Simulation summary

Q: What does DFT-LDA give for a (1 0 0) slab of beta-Ga2O3 (17.9 Å film)?
A: The IP is 7.35 eV.

Q: What does SCAN give for a 2D sheet of Si4H (with F for the outermost H)?
A: The IP is 6.85 eV.

Q: What does optB88-vdW give for a (11-20) slab of TlBiSeTe (R3m) (8.7 Å film)?
A: The IP is 4.72 eV.

Task: estimate the rev-vdW-DF2 result for a 2D sheet of PbBi2Te4 (R3m) (1 layer) (remark: doubtful).
Answer: IP 5.62 eV

Q: What does HSE06@PBE give for the (110) surface of CaHF (F-43m) (7.7 Å film)?
A: The IP is 5.78 eV.

Q: What does r2SCAN meta-GGA give for the (11-20) surface of In2Ga2AlP5 (R3m) (4.0 Å film)?
A: The IP is 5.85 eV.

Task: estimate the HSE06 hybrid DFT result for a 2D sheet of ordered Hf0.75Ti0.25S2 (P-3m1) (1 layer).
Answer: IP 6.75 eV

Q: What does rev-vdW-DF2 give for a 2D sheet of Sn2AsBr (Pmn2_1) (2 layers)?
A: The IP is 5.29 eV.

Q: What does revPBE give for a (1 0 0) slab of t-HfO2 (10.7 Å film)?
A: The IP is 5.53 eV.

Task: estimate the BLYP result for a (1 1 0) slab of zinc-blende GaN (F-43m) (8.0 Å film).
Answer: IP 5.57 eV
In the lab, GaN (P63mc) shows an ionisation energy of 7.5 eV (p-type; sum of electron affinity and band gap).

Task: estimate the PW91 result for a (11-20) slab of PbSnSTe (R3m) (8.8 Å film).
Answer: IP 4.62 eV

Q: What does DFT-LDA give for a 2D sheet of Sb2SeTe2 (Pm) (1 layer) (remark: doubtful)?
A: The IP is 5.38 eV.